Simulation summary

FeBO3 [P63/mmc] | r²SCAN+U | conduction-band density-of-states effective mass 17 m_e | 300 K effective density of conduction-band states N<sub>C</sub> 1.7e+21 cm^-3 | splitting between the lowest CB and the next like-spin CB 0.00 eV | hole mass 1.6 m_e | hole DOS effective mass 2.0 m_e | effective density of states for holes at room temperature 7.1e+19 cm^-3